DFT results

We ran r2SCAN+rVV10 on Zn2TeS [Cm] and found that its binding energy of the lowest exciton with the ions' screening is 0.0172 eV, its radius of the lowest exciton with the ions' screening is 41.2 Å, its phonon energy under which nine tenths of the ions' screening lies is 40 meV and its share by which the ions weaken the binding of the lowest exciton, be it direct or indirect is 46 %.